Simulation summary

Within optB88-vdW//rev-vdW-DF2, the reaction (CH3)2NNH2* → N(CH3)2* + NH2* on Ir(111) precovered with 3.1 acac per nm² (1.61 nm² cell, acac: acetylacetonate) (remark: the same calculation in rev-vdW-DF2 missed its lab check on clean surfaces' barriers; the layer has a lower arrangement that the search missed; the layer rearranges into a higher form than its reference, and a lower one may exist; the search may have missed a lower arrangement of the layer; it binds differently on the clean surface; the clean surface's cell may differ in width) is found to have a TS energy shift, covered minus clean surface, gas-referenced of 1.52 eV.

Within r2SCAN+rVV10//rev-vdW-DF2, the decomposition of SiH3N(CH3)2* to N(CH3)2* + SiH3* on Cp-covered Co/Si-terminated CoSi(100) at 1.9 Cp/nm² (A = 1.56 nm²) (remark: the same calculation in rev-vdW-DF2 missed its lab check on clean surfaces' barriers; the slab's lower magnetic state isn't used; the clean surface's cell may differ in width) is found to have a TS energy shift, covered minus clean surface, gas-referenced of 0.26 eV.

Within r2SCAN+rVV10//rev-vdW-DF2, the Langmuir–Hinshelwood step RuOF4* + Al* → RuOF3* + AlF* on the (0001) surface of Ru precovered with 13.8 Al per nm² (A = 1.02 nm²) (remark: the same calculation in rev-vdW-DF2 missed its lab check on clean surfaces' barriers; the barrier may be too high, as the path starts above the reactants' lowest state; the barrier may be too low, as DFT didn't follow the whole path; the clean surface was searched harder than the layer) is found to have a TS energy shift, covered minus clean surface, gas-referenced of -0.50 eV.

Nb(CH3)3Cl2(ads) → Nb(CH2)(CH3)2Cl2(ads) + H(ads) on NbSi2(10-12) (Si termination, Cl precoverage 7.8 nm⁻²) (A = 1.53 nm²) was studied in rev-vdW-DF2 (remark: this method missed its lab check on clean surfaces' barriers; the layer has a lower arrangement that the search missed; the surface itself rearranges; the layer rearranges into a higher form than its reference, and a lower one may exist; it binds differently on the clean surface), where its TS energy shift, covered minus clean surface, gas-referenced equals 2.44 eV.

the reaction Rh(Me-amd)(CO)2* → Rh(CO)2* + Me-amd* on Rh(111) precovered with 23.5 B per nm² (1.57 nm² cell, Me-amd: N,N'-dimethylacetamidinate) was studied in r2SCAN+rVV10//rev-vdW-DF2 (remark: the same calculation in rev-vdW-DF2 missed its lab check on clean surfaces' barriers; the layer has a lower arrangement that the search missed; the surface itself rearranges; the search may have missed a lower arrangement of the layer; DFT didn't follow the whole path; the slab's lower magnetic state isn't used; it binds differently on the clean surface), where its TS energy shift, covered minus clean surface, gas-referenced equals 1.50 eV.

the reaction Cu(Me-amd)* → Cu* + Me-amd* on Al-terminated θ-CuAl2(001) precovered with 16.4 H per nm² (1.46 nm² cell, Me-amd: N,N'-dimethylacetamidinate) was studied in optB88-vdW//rev-vdW-DF2 (remark: the same calculation in rev-vdW-DF2 missed its lab check on clean surfaces' barriers; the saddle has no imaginary mode on a rigid slab; the surface itself rearranges; the layer rearranges into a higher form than its reference, and a lower one may exist; the search may have missed a lower arrangement of the layer; may include a further rebuilding of the surface; the clean surface was searched harder than the layer), where its TS energy shift, covered minus clean surface, gas-referenced equals 0.19 eV.

the breakup of surface-bound CH3OH into adsorbed CH3 and OH fragments on the (321) face of molybdenum already carrying 1.2 C6H6 per square nanometer (A = 1.67 nm²) was studied in r2SCAN+rVV10//rev-vdW-DF2 (remark: the same calculation in rev-vdW-DF2 missed its lab check on clean surfaces' barriers; the clean surface's cell may differ in width), where its TS energy shift, covered minus clean surface, gas-referenced equals 0.09 eV.

Within RPBE//rev-vdW-DF2, NiCl2* → NiCl* + Cl* on I-precovered Ni/Si-terminated NiSi(111) (5.2 I/nm²) (A = 1.16 nm²) (remark: the barrier may be too high, as the path starts above the reactants' lowest state; the saddle has no imaginary mode on a rigid slab; the layer rearranges into a higher form than its reference, and a lower one may exist; the saddle is mainly another motion than the bond's breaking) is found to have a TS energy shift, covered minus clean surface, gas-referenced of 2.01 eV.